DFT results

tetragonal AsCu3S4, +3% axial strain along [100] at fixed cross-section by HSE03 -> E(ε) − E(0) 5.061 meV per atom, σ_uniaxial (tensile > 0) 2.872 GPa
AsLiN2 (space group I-42d) by DSH -> calculated E_g (direct) 5.937 eV
In2AlP2As (space group I-4m2), +1.6% biaxial strain in the (001) plane by DFT (LDA) -> average volume per atom 24.5 Å³ per atom
AgGa3P2Se2 (space group P-4m2) by r2SCAN+D3(BJ) -> m_h* (harmonic average over directions) 0.303 m0
C4Hf2NbV (space group Cmmm) by HSE12s -> average volume per atom 11.1 Å³ per atom
Zn2GeSiN4 (space group I-42m) by DFT (LDA) -> calculated E_g (direct) 1.893 eV
CdPb3S4 (space group Pm-3m) by BLYP -> compression modulus 48 GPa
ordered Si0.5Ge0.25Sn0.25 (space group Cm) by PET-OMAD-S (machine-learned potential) -> lowest optical phonon frequency at Γ (imaginary shown as negative) 38.60 cm-1